DFT results

| formula | system | functional | remark | energy of the +1/0 transition level relative to the valence-band edge of Si₀.₂₅Ge₀.₇₅ [eV] | energy of the 0/-1 transition level relative to the valence-band edge of Si₀.₂₅Ge₀.₇₅ [eV] |
|---|---|---|---|---|---|
| interstitial H near the interface of SiO2 on relaxed Si0.25Ge0.75(001) | in the Si₀.₂₅Ge₀.₇₅, 8.7 Å from interface 1, relaxed at charge +1 with bonds to 1 Ge + 1 Si and at charge -1 with bonds to 1 Si | TASK | one site in one model; a metastable level in HSE06; its depth differs with its charge; the same calculation in HSE06 missed its lab check | 0.47 | 0.20 |